Simulation summary

[rev-vdW-DF2] Al(CH3)Cl2 adsorbed on the (110) facet of Al3Ta with Al as the terminating layer: zero-point energy change on adsorption = 0 eV, net Bader charge on the adsorbate = -0.89 e, work function change on adsorption (one adsorbate per 1.4 nm²) = 0.34 eV, highest harmonic wavenumber of the adsorbate = 2998 cm-1
[DFT (r2SCAN)] Pd [Fm-3m, No. 225], coherent twin interface on the (111) plane, in-plane biaxial strain of −2% (negative = compressive) (remark: rough): expansion normal to the fault = 0.02 Å
[rev-vdW-DF2] CH3O overlayer on Ni(111), lateral cell area: 0.85 nm²: work function (5.9 per nm²) = 3.18 eV, mean Bader charge per adsorbate (5.9 per nm²) = -0.55 e, work function (7.1 per nm²) = 3.22 eV, mean Bader charge per adsorbate (7.1 per nm²) = -0.55 e, work function (8.3 per nm²) = 3.35 eV, mean Bader charge per adsorbate (8.3 per nm²) = -0.54 e
[PBEsol ΔSCF on r²SCAN+rVV10 geometries] bare W(110), B atom (bonded to 4 H and B, and to 2 W of the surface) of intact adsorbed B2H6, coverage 0.88 per nm² (remark: its lab check passed, but had no case like this; partly dissociated, with a bond stretched by over 18%; at best metastable, as a reacted form is lower): core-level B 1s binding energy (from the Fermi level, calibrated to one measured line) = 190.61 eV
[B2GP-PLYP-D3(BJ)//ωB97X-D3(BJ)] gaseous RhOBr, name: bromooxorhodium (remark: the singlet is spin-contaminated, so the true gap is probably about twice this): electronic energy of the singlet relative to the triplet = 0.46 eV
[B3LYP-D4/C-PCM] the second intermediate in the aqueous cleavage of the Si-N bond of Si(NH2)3-NHSi(NH2)3 (a cluster model of silicon nitride) by H3PO4, 3 further explicit waters, etchant at 1 mol/L, associative path; at this point: adduct: Si-N distance (bond to the leaving group) = 2.019 Å, Si-O distance (new bond) = 1.664 Å, angle between the new bond and the bond to the leaving group = 85 degrees
[r²SCAN+rVV10] WF6 adsorbed at the hydroxylated (111) facet of bixbyite-structured In2O3 bearing 3.4 bridging OH groups per nm², adsorbed without dissociation, 0.56/nm² (remark: not checked against measurements; at best metastable, as a reacted form is lower in r2SCAN+rVV10; a bond of the surface opens): adsorption energy (negative if bound) = -2.08 eV
[LAK on r²SCAN geometries] amorphous mixed oxide of indium, gallium and zinc in the atomic proportions 1:2:1, O atom (bonded to 2 In and 1 Ga at 1.89 to 2.17 Å), defect-free quenched configuration #2 (remark: such values missed their lab check; a learned potential made the glass): quadrupole coupling C_Q of ¹⁷O = 3.68 MHz
[DFT (r2SCAN)] an O vacancy near the interface of amorphous SiO2 on amorphous InGaZnO4, 1.2 Å into the amorphous InGaZnO4 from interface 2 (remark: one site in one model; a metastable level in HSE06; the glass itself may hold the carrier; the same calculation in HSE06 missed its lab check): transition level above valence band of amorphous InGaZnO4 (+1/0) = 0.96 eV
[r²SCAN+rVV10] clean Si(111)-2×2 with adatoms, band of the symmetric Si-H stretch of SiH3 bonded to Si (2 modes per cell) at the reacting site after the step Si2H6(g) → SiH3* + SiH3* (at an adatom and the nearest rest atom (bare Si and bare Si)), A_cell = 1.5 nm² (remark: not checked against measurements; this method's intensities are noisy on Si and Ge, and weak ones by twofold or more; the product may have lower forms): infrared intensity (per cell, field normal to the surface) = 52 km/mol
[rev-vdW-DF2//r²SCAN+rVV10] clean Mo(110), reaction MoCl5 → MoCl4* + Cl* at a full inhibitor layer of 1-octanethiol (bound by OctSH → C8H17S* + ½ H2; 5.9 per nm²), less one molecule per cell,, slab cell with a surface area of 1.54 nm² (remark: not checked against measurements; its electronic state is in doubt; the inhibitors move aside, over an unknown barrier; the reference layer relaxed to a lower form): reaction energy (from the separated reactants to the adsorbed products) = -3.04 eV
[r²SCAN+rVV10] amorphous SiO2 with 4.1 Si-CH3 per nm², O atom (bonded to C and Hf, and to Si of the surface) of intact adsorbed Hf(OMe)4, coverage 0.69 per nm² (remark: one small patch, and a learned potential made the glass): bond length O-C = 1.43 Å, bond length O-Hf = 2.14 Å, bond length O-Si (to the surface) = 1.80 Å, height above the adsorbate-free surface's top heavy atom = -1.9 Å
[r²SCAN with HSE06 band edges] alpha-Si3N4 [P31c, No. 159], Ir_Si, Wyckoff 6c, CN = 4 (N), d_avg = 1.74 Å (remark: spin-orbit coupling matters here, and is left out; less sure for a partly filled d or f shell; the host's gap may be too narrow): transition level above valence band (+1/0) = 2.30 eV, transition level below conduction band (+1/0) = 3.83 eV, transition level above valence band (0/-1) = 3.39 eV, transition level below conduction band (0/-1) = 2.74 eV
[HSE06 on r²SCAN geometries] amorphous In-Ga-Zn oxide (In:Ga:Zn = 5:1:3), O atom (bonded to 4 In at 2.09 to 2.26 Å), defect-free, quenched sample 1 (remark: such values missed their lab check; a learned potential made the glass): quadrupole coupling C_Q of ¹⁷O = -2.29 MHz
[B2GP-PLYP-D3(BJ)//ωB97X-D3(BJ)] gas-phase dissociative electron attachment e⁻ + Cu(OH)(Me-amd) → Cu(Me-amd)⁻ (rearranged) + OH, Me-amd: N,N'-dimethylacetamidinato (remark: not checked against measurements; the double hybrid and the other functionals disagree): thermochemical threshold energy at 0 K = 1.75 eV
[HSE06 + Boltzmann transport with a constant mean free path] LuCd3 [Cmcm, No. 63], geometry optimized at the r²SCAN level, axis convention c < a < b (remark: the same calculation in r2SCAN missed its lab check; the mean Hall coefficient's sign depends on the scattering that is assumed): ordinary weak-field Hall coefficient at 295 K (negative if electron-like) (field along a) = -0.817 ×10⁻¹⁰ m³/C, ordinary weak-field Hall coefficient at 295 K (negative if electron-like) (field along b) = 0.295 ×10⁻¹⁰ m³/C, ordinary weak-field Hall coefficient at 295 K (negative if electron-like) (field along c) = 0.119 ×10⁻¹⁰ m³/C, ordinary weak-field Hall coefficient at 295 K (negative if electron-like) (averaged over directions) = -0.134 ×10⁻¹⁰ m³/C
[harmonic transition-state theory on optB88-vdW//rev-vdW-DF2] the reaction Ru(CH3C(CH)C(CH2)CH3)(CO)3* → Ru(CO)3* + CH3C(CH)C(CH2)CH3* on Ru/Si-terminated CsCl-type RuSi(110) (remark: the same calculation in rev-vdW-DF2 missed its lab check on barriers; the barrier may be too low, as DFT didn't follow the whole path): log10 of the forward rate constant in s⁻¹ (200 °C) = 8.9, log10 of the forward rate constant in s⁻¹ (300 °C) = 9.6, log10 of the forward rate constant in s⁻¹ (400 °C) = 10.1, log10 of the backward rate constant in s⁻¹ (300 °C, per site at unit coverages) = 6.4
[rev-vdW-DF2] sublimation 1/2 Y2(C4H14NSi2)6(s) → YC12H42N3Si6(g) (C4H14NSi2 has SMILES C[SiH](C)[N-][SiH](C)C), crystalline molecular solid, P-1 symmetry, primitive-cell Z = 2 (remark: this method missed its lab check on differences between like compounds): change in zero-point energy on sublimation = -11.5 kJ/mol
[RPBE] isolated Ru atom adsorbed at the B-type ledge of Ir(111) (triangular microfacet geometry) (remark: the same calculation in r2SCAN+rVV10 missed its lab check on barriers; functionals disagree on its spin): hopping barrier on the upper terrace = 0.278 eV, hopping barrier along the step's foot = 0.673 eV, barrier for descending the step by a hop, from its upper edge = 0.272 eV, Ehrlich-Schwoebel barrier by a hop (descent saddle less terrace saddle) = 0.018 eV, barrier for descending the step by exchange, from its upper edge = 0.468 eV, Ehrlich-Schwoebel barrier by exchange (descent saddle less terrace saddle) = 0.214 eV
[ωB97M-V//ωB97X-D3(BJ)] gas-phase reaction HfCpCl3 + cyclo[OSiH2OSiH2] → Hf(OSiH2OSiH2(cyclo[CHCHCHCHCH]))Cl3, second reactant: a molecular model of a siloxane ring of two Si; surface modeled: silica (remark: not checked against measurements): reaction enthalpy at 298 K = -45.9 kJ/mol, Gibbs energy of reaction at 100 °C and 1 bar = 12.0 kJ/mol, Gibbs energy of reaction at 200 °C and 1 bar = 29.0 kJ/mol, Gibbs energy of reaction at 300 °C and 1 bar = 46.1 kJ/mol, Gibbs energy of reaction at 400 °C and 1 bar = 63.2 kJ/mol
[r²SCAN+rVV10 on rescaled r²SCAN geometries] Ru [P63/mmc, No. 194], Br_i, preferred site, Br with 4 Ru nearest neighbors, HBr as Br source and H2 as by-product (remark: not checked against measurements; the small cell strains the interstitial, raising its energy): solution energy (without zero-point energy) = 10.02 eV, solution energy (with zero-point energy from r2SCAN) = 10.05 eV
[DFT (r2SCAN)] amorphous mixed oxide of indium, gallium and zinc in the atomic proportions 3:1:1, O atom (bonded to 2 In and 1 Zn; 3.70 Å from the defect) at interstitial H (charge -1; as H on metal; nearest metals In at 1.9 Å, In at 2.0 Å, In at 2.7 Å, Zn at 2.9 Å and In at 3.2 Å) (remark: not checked against measurements; a learned potential made the glass; usually not the lowest form at this charge; includes a lasting rearrangement of the glass; without the cell's charged background, about 0.2 eV higher per unit of positive charge; with the core hole its sign may differ): initial-state O 1s binding-energy shift (relative to its element's mean in the defect-free film) = -0.29 eV, initial-state O 1s binding-energy shift (relative to the same atom without the defect) = -0.12 eV
[transition-state theory on HSE06-D3(BJ)//r²SCAN+rVV10] a-Al2O3 with an OH site density of 7.2 sites/nm², reaction O-H* + MoCl5 → O-MoCl4* + HCl at a full inhibitor layer of ethanethiol (bound by EtSH + OH* → C2H5S* + H2O; 4.5 per nm²), less one molecule per cell,, surface cell area 1.11 nm², p = 10 Pa (remark: not checked against measurements; one patch of a glass that a learned potential made; the slab has a lower form; with estimated vibrations): Arrhenius activation energy of the reaction from the adsorbed state (400 °C) = 0.80 eV, log10 of the rate constant of the reaction from the adsorbed state in s⁻¹ (400 °C) = 7.2, log10 of the reverse rate constant in s⁻¹ (400 °C) = 8.0, log10 of the reaction probability per collision (400 °C) = -0.2
[HSE06 on r²SCAN geometries] amorphous-phase InGaZnO4, O atom (of a hydroxyl; neighbours Ga at 2.01 Å (which has 5 O), Zn at 2.01 Å (4 O), Zn at 2.10 Å (5 O); H at 0.971 Å; 0.97 Å from the defect) at interstitial H (charge +1; as a hydroxyl; nearest metals Ga at 2.4 Å, Zn at 2.4 Å, Zn at 2.5 Å, Zn at 2.8 Å and Ga at 2.9 Å) (remark: such values missed their lab check; a learned potential made the glass): quadrupole coupling C_Q of ¹⁷O = -6.17 MHz, field-gradient asymmetry η = 0.63